Simulation summary

PBEsol on HSE06 geometries run on wurtzite GaN, Ca dopant on a Ga site (Ca_Ga), charge 0, spin 1/2, about Cs symmetry, nucleus: Ga with 4 N at 1.93 to 1.95 Å, 4.67 Å from the atom with the most spin, mean of 2 alike (remark: the isotropic part lacks core polarization) finished: isotropic ⁶⁹Ga hyperfine coupling a = -9.91 MHz, axial ⁶⁹Ga hyperfine coupling b (A∥ = a + 2b) = 2.46 MHz